Simulation summary

1. ALD surface step RhCl(CO)2* + O* → RhCl(CO)* + CO2* on Rh(111) with 9.9 nm⁻² of preadsorbed O, surface cell area 1.01 nm²: harmonic transition-state theory on optB88-vdW//rev-vdW-DF2 (remark: the same calculation in rev-vdW-DF2 missed its lab check on clean surfaces' barriers; the layer rearranges into a higher form than its reference, and a lower one may exist; the search may have missed a lower arrangement of the layer; the barrier may be too low, as DFT didn't follow the whole path; DFT didn't follow the whole path; may be too fast, as any rise to the separated fragments isn't counted) log10 of the forward rate constant in s⁻¹ at 200 °C, per site at unit coverages -0.8, log10 of the forward rate constant in s⁻¹ at 300 °C, per site at unit coverages 1.6, log10 of the forward rate constant in s⁻¹ at 400 °C, per site at unit coverages 3.3